ωB97M-V/SMD//B3LYP-D4 with no outer waters predicts that the [Cu(C3H4N2)(H2O)5]²⁺ complex in water (octahedral, doublet, ligand bound by 1 ring N, protonated at ring N; ligand, in any protonation state: pyrazole) has a Wiberg bond order from Cu to the ligand's ring N of 0.27, a lowest Wiberg bond order from Cu to water of 0.06 and a highest Wiberg bond order from Cu to water of 0.18.
ωB97M-V/SMD//B3LYP-D4 with no outer waters gives the [Cu(C2H4N4)(H2O)5]²⁺ complex in water (octahedral, doublet, ligand bound by 1 ring N, protonated at ring N; ligand, in any protonation state: 3-amino-1,2,4-triazole) a Wiberg bond order from Cu to the ligand's ring N of 0.28, a lowest Wiberg bond order from Cu to water of 0.06 and a highest Wiberg bond order from Cu to water of 0.17.